monoclinic LiAlTe2 (lithium aluminum telluride) (No. 14) by r²SCAN+rVV10 -> volume 28 Å³ per atom